formula, case, theory, remark, energy gained on bringing a Pd vacancy from far away to a neighbouring site [eV]
Zn-for-Pd substitution in amorphous Pd₈₀Si₂₀, arithmetic mean over sites, PBEsol on r2SCAN geometries, not checked against measurements; a learned potential made the glass; only 2 sites gave a value; sites were chosen for an easy hop of the host's atom, -0.02